First-principles data

At the DFT-r2SCAN level, an As dangling bond (backed by three Ga) near the interface of HfO2 on GaAs(110) (1.2 Å into the GaAs from interface 2, the lower (110) face of GaAs against HfO2, total charge +1, reaction: As-H + H in a bond of the channel → bare As + H2) (remark: one path at one site in one model; the bonds that change differ from those named; the H2 is bound to the site; a lower spin state wasn't relaxed; not checked against measurements) shows an energy of the reaction's starting state measured from an isolated uncharged dangling bond, H2 in vacuum and a hole at the GaAs valence-band top of -0.88 eV and an activated-complex energy relative to an isolated uncharged dangling bond, H2 in vacuum and a hole at the GaAs valence-band top of 0.79 eV. According to transition-state theory on HSE06-D3(BJ)//r²SCAN+rVV10, the reaction O-H* + MoCl5 → O-MoCl4* + HCl at a full inhibitor layer of 1,2,4-triazole (bound by triazole + OH* → C2H2N3* + H2O; 2.7 per nm²) on amorphous Al2O3 surface with an OH density of 7.2 nm⁻² (1.11 nm² cell, gas at 10 Pa) (remark: not checked against measurements; one patch of a glass that a learned potential made; the slab has a lower form; with estimated vibrations) has a log10(net TOF / s⁻¹) at 250 °C, without competing reactions of 1.2, a log10(net TOF / s⁻¹) at 400 °C, without competing reactions of 3.1 and a log10(net TOF / s⁻¹) at 550 °C, without competing reactions of 2.5. According to rev-vdW-DF2//r²SCAN+rVV10, the removal of one surface atom as AlCl3(g) on AlN(10-10), with one OH on each top Al and one H on each top N, after adsorbing 4.3 HCl per nm² (0.93 nm² cell) (remark: not checked against measurements; a rebuilt layer, which a real surface needn't reach; an upper bound; the starting surface has a lower form) has a removal energy at the easiest site found, with any ligands taken from the surface of 4.81 eV. At the r²SCAN+rVV10 level, wurtzite Al0.67Sc0.33N in which Ca replaces 4.17% of the cations and O replaces 4.17% of the anions (stress-free, one quasi-random Al30Sc16Ca2N46O2 cell, uniform polarization reversal through the layered hexagonal structure) shows a mean anion displacement relative to the cations of 0.988 Å and an effective charge of an anion over its travel of -2.99 e.